First-principles data

vdW-DF-cx run on V5Cu in Cmmm, (010) surface, 12.0 Å film finished: workfunction = 4.39 eV